HSE06 ΔSCF on r²SCAN+rVV10 geometries predicts that a C atom (in C9H17HfN2; bonded to H, 2 C and Hf; one of 5 alike) of the adsorbed product of the step O-H* + HfCp(NMe2)3 → O-Hf(C5H5)(NMe2)2* + HNMe2 on α-cristobalite SiO2(101) surface with 4.9 single silanol groups per nm² (surface coverage 0.61 nm⁻²) (remark: its lab check passed, but had no case like this; the product may have lower forms) has a C 1s binding energy (referenced to the vacuum level of the adsorbate-free surface, calibrated to one measured line) of 290.37 eV. r²SCAN ΔSCF on r²SCAN+rVV10 geometries gives a C atom (in C7H13HfN2; bonded to H, 2 C and Hf; one of 5 alike) of the adsorbed product of the step N-Hf(C5H5)(NMe2)2* + NH3 → N-Hf(C5H5)(NH2)(NMe2)* + HNMe2 (earlier: HfCp(NMe2)3 binds at N-H and loses NMe2 as HNMe2) on β-Si3N4(0001) (6.0 NH2/nm², 6.0 NH/nm²) (surface coverage 0.67 nm⁻²) (remark: its lab check passed, but had no case like this; the product may have lower forms) a C 1s binding energy (referenced to the vacuum level of the adsorbate-free surface, calibrated to one measured line) of 288.97 eV.